Calculated properties

Formula & Symmetry & Case & Functional & Result \\
\hline
chalcopyrite LiGaTe₂ & I4̄2d, No. 122 & holes & HSE06 with spin–orbit coupling & Seebeck coefficient at 600 K (doping 1e+18 per cm³) 544 μV/K; Seebeck coefficient at 600 K (doping 1e+19 per cm³) 351 μV/K; Seebeck coefficient at 600 K (doping 1e+20 per cm³) 189 μV/K; Seebeck coefficient at 600 K (doping 1e+21 per cm³) 74 μV/K \\
C₇H₆BFO₃ & P1̄, No. 2 & - & r2SCAN+rVV10 & vibrational free energy (50 K) 194 meV/atom; vibrational free energy (100 K) 192 meV/atom; vibrational free energy (200 K) 186 meV/atom; vibrational free energy (298 K) 176 meV/atom; vibrational free energy (600 K) 126 meV/atom; vibrational free energy (1000 K) 22 meV/atom \\
LiZnBO₃ & P1̄, No. 2 & - & DFT (r2SCAN) & energy above hull 0.0 meV/atom; cohesive energy 5.21 eV/atom; density 3.69 g/cm³ \\
Gd2VO4(AsO4) & I-4m2 & at 600 K & DFT (r2SCAN) & lattice thermal conductivity 4.2 W/(m K); isotopically pure lattice thermal conductivity 4.2 W/(m K); lattice thermal conductivity in 100 nm grains 3.3 W/(m K); lattice thermal diffusivity 1.5 mm²/s; isochoric heat capacity 2.76 MJ/(m³ K); heat capacity weighted anharmonic linewidth percent of frequency 3.6 \\
BaI₂·2H₂O & C2/c, No. 15 & - & DFT (r2SCAN) & mean phonon frequency (Ba) 72 cm-1; mean phonon frequency (O) 365 cm-1; mean phonon frequency (H) 1633 cm-1; mean phonon frequency (I) 63 cm-1 \\
TmMoO₄Cl & C2/m, No. 12 & holes & r2SCAN with spin–orbit coupling & Seebeck coefficient at 900 K (doping 1e+18 per cm³) 765 μV/K; Seebeck coefficient at 900 K (doping 1e+19 per cm³) 567 μV/K; Seebeck coefficient at 900 K (doping 1e+20 per cm³) 368 μV/K; Seebeck coefficient at 900 K (doping 1e+21 per cm³) 161 μV/K \\
Ba₂CuO₂Cl & R3̄m, No. 166 & conduction-band electrons & HSE06 with spin–orbit coupling & highest power factor over relaxation time (300 K) 16 ×10¹⁰ W/(m K² s); highest power factor over relaxation time (600 K) 33 ×10¹⁰ W/(m K² s); highest power factor over relaxation time (900 K) 44 ×10¹⁰ W/(m K² s) \\
MnP-type MoAs & Pnma & - & DFT (r2SCAN) & phonon energy below which half of the resistivity at 77 K lies 14 meV \\